Computed values

Q: What does r2SCAN give for NaAg2HS2 (P3m1)?
A: The theoretical density is 4.58 g/cm3.

Task: estimate the r²SCAN+rVV10 result for RbSnSb (P63mc).
Answer: theoretical density 4.73 g/cm3, energy relative to the most stable decomposition products -39 meV/atom and atomization energy per atom 2.79 eV/atom

Q: What does r2SCAN give for 24R-SiC (R3m)?
A: The theoretical density is 3.22 g/cm3, the energy relative to the most stable decomposition products is -300 meV/atom and the atomization energy per atom is 6.44 eV/atom.
Experimentally, SiC (hexagonal, P63mc) has a density of 3.2 g/cm³ (300 K). Experimentally, SiC (phase not stated) has a cohesive energy of 1185 kJ/mol, or 6.141 eV per atom.

Task: estimate the r2SCAN result for TlCuS (P4/nmm).
Answer: theoretical density 7.79 g/cm3, energy relative to the most stable decomposition products 22 meV/atom and atomization energy per atom 3.31 eV/atom

Task: estimate the PBEsol result for ScMgP8 (C2).
Answer: theoretical density 2.76 g/cm3 and density of states at the Fermi level 0.29 per eV per atom

Task: estimate the r²SCAN+rVV10 result for CsRb2Au3As2 (R-3m).
Answer: theoretical density 7.26 g/cm3, energy relative to the most stable decomposition products -15 meV/atom and atomization energy per atom 3.08 eV/atom

Q: What does r²SCAN+rVV10 give for GaCl (gallium(I) chloride) (Cmcm)?
A: The theoretical density is 3.69 g/cm3, the energy relative to the most stable decomposition products is 157 meV/atom and the atomization energy per atom is 2.96 eV/atom.

Task: estimate the r²SCAN+rVV10 result for Zn2Se7 (C2).
Answer: theoretical density 5.07 g/cm3 and atomization energy per atom 2.77 eV/atom

Q: What does r²SCAN+rVV10 give for AgTeI (P41)?
A: The theoretical density is 5.96 g/cm3, the energy relative to the most stable decomposition products is 33 meV/atom and the atomization energy per atom is 2.53 eV/atom.

Task: estimate the r²SCAN+D4 result for Hg2AsCl (Pmma).
Answer: theoretical density 7.24 g/cm3 and energy relative to the most stable decomposition products 28 meV/atom

Q: What does r²SCAN+rVV10 give for Ta2O3(SeO4)2 (R-3m)?
A: The theoretical density is 5.43 g/cm3, the energy relative to the most stable decomposition products is 37 meV/atom and the atomization energy per atom is 5.32 eV/atom.

Q: What does r²SCAN+rVV10 give for Na2TlBS3 (Cm)?
A: The theoretical density is 3.94 g/cm3 and the atomization energy per atom is 3.70 eV/atom.

Q: What does r²SCAN+rVV10 give for BaBeCl4 (C2/m)?
A: The theoretical density is 3.06 g/cm3 and the atomization energy per atom is 4.27 eV/atom.

Task: estimate the r2SCAN result for TaI2ClF6 (C2/c).
Answer: theoretical density 4.12 g/cm3, energy relative to the most stable decomposition products 75 meV/atom and atomization energy per atom 3.93 eV/atom

Q: What does r2SCAN give for LiNbO3-type zinc tin trioxide?
A: The theoretical density is 6.86 g/cm3, the energy relative to the most stable decomposition products is 32 meV/atom and the atomization energy per atom is 4.39 eV/atom.

Task: estimate the r2SCAN result for TlPb6S7 (R-3).
Answer: theoretical density 7.50 g/cm3, energy relative to the most stable decomposition products 19 meV/atom, atomization energy per atom 3.43 eV/atom and density of states at the Fermi level 0.30 per eV per atom